Sn2GeSi11 (space group P1), As substituting for Sn (next to 2 Si and 2 Sn), 1 in 4 / DFT-r2SCAN / lattice parameter along the a axis: 3.927 angstrom / b-axis length: 8.822 angstrom / lattice parameter c: 9.653 angstrom / average distance from the dopant site to its 4 nearest neighbors: 2.531 angstrom / relative change in mean atomic volume: -1.644 %